Within PBE+D4+U, a (100) slab of lanthanum copper oxyselenide [P4/nmm] (d_slab = 4.0 Å) (remark: doubtful: it includes the strain energy of another functional's geometry) is found to have a γ_surf of 0.94 J m⁻².

Within PBE0@PBE, a slab model of the (100) surface of Ga4AlP5 (roughly 9 Å in thickness, a {310} face of the cubic parent, outermost gallium substituted with boron) is found to have a calculated E_g (direct) of 2.268 eV.

Within GGA-PBEsol, a slab model of the (110) surface of indium arsenide (thickness: approx. 9 Å) is found to have a calculated E_gap of 0.83 eV.

A (11-20) slab of HfSe [P-6m2] (d_slab = 7.0 Å) was studied in rSCAN, where its VBM depth below vacuum equals 3.67 eV.

HfZr3Se8 [P-3m1] was studied in PBE+D3(BJ), where its elastic modulus C44 equals 15.03 GPa, its alloy formation enthalpy from the P-3m1 parent compounds HfSe2 and ZrSe2 equals 0.592 meV atom⁻¹ and its isotropic Poisson ratio (VRH) equals 0.198.

A (001) slab of MnP-type nickel monosilicide (d_slab = 14.0 Å) was studied in GGA-PBE, where its γ_surf equals 1.83 J m⁻².

Sc substituting for Al in B2 AlRu [Pm-3m] (6.25% Sc) was studied in GGA-PBEsol, where its mean density of states in a window of roughly ±0.4 eV centred on E_F equals 0.752 states/eV per atom.

P incorporated on the Ge sublattice in GeSi3 [R3m] (on 1 of 7 sublattice sites) was studied in GGA-PBEsol, where its unit cell dimension a equals 3.856 Å, its unit cell dimension c equals 18.97 Å, its average distance from the dopant site to its 4 nearest neighbors equals 2.328 Å and its volumetric strain based on volume per atom equals -1.363 %.

Within GGA-PBE, HfTiSi2 [Pmc21] is found to have a unit cell dimension a of 3.718 Å, a b of 5.146 Å and a unit cell dimension c of 6.751 Å.

Within LDA, Si incorporated on the Al sublattice (6-fold site) in alumina [R3m] (on 1 of 14 sublattice sites) (remark: doubtful: it includes the strain energy of another functional's geometry) is found to have a ΔE_sub of 4.47 eV.

KBa3 [Fm-3m] was studied in LDA, where its mean density of states in a window of roughly ±0.4 eV centred on E_F equals 1.550 states/eV per atom and its mixing energy relative to K and Ba in the Im-3m structure equals 123.6 meV atom⁻¹.

A (11-20) slab of Hf2CN [R-3m] (d_slab = 9.7 Å) was studied in GGA-PBEsol, where its mean nearest-neighbor separation equals 2.191 Å, its film thickness measured between the outermost atomic centers equals 8.043 Å and its shortest nearest-neighbor distance equals 2.145 Å.

In incorporated on the Hg sublattice in Hg2ZnTe3 [C2] (on 1 of 8 sublattice sites) was studied in r²SCAN, where its calculated widest DOS gap near the Fermi level E_F equals 0.311 eV and its calculated energy separation between the highest filled and lowest empty states equals 0.000 eV.

Within GGA-PBE, Ti incorporated on the Hf sublattice in CrSi2-type HfSn2 (doped with 11.1% titanium) is found to have a mean density of states in a window of roughly ±0.4 eV centred on E_F of 0.427 states/eV per atom.

The (0001) surface of β-Si3N4 [P63/m] (4.4 Å film) was studied in LDA, where its VBM depth below vacuum equals 6.11 eV.

Within GGA-PBE, N substituting for O (next to 2 Ga and 2 In) in InGaO3 [R32] (16.7% N) is found to have a total spin magnetic moment of the cell of 1 μ_B and a maximum local spin moment of 0.585 μ_B.